DFT results

Pt4S2SbSe5 (P3m1), far pair | GGA-PBE (remark: doubtful: it includes the strain energy of another functional's geometry) | pair binding energy (negative = bound): -0.149 eV